Simulation summary

ZB ZnS containing 8.33% calcium (cation basis), stress-free, one quasi-random Zn44Ca4S48 cell / r2SCAN+rVV10 / mean Bader charge of Zn: 0.96 e / mean Bader charge of Ca: 1.50 e / mean Bader charge of S: -1.01 e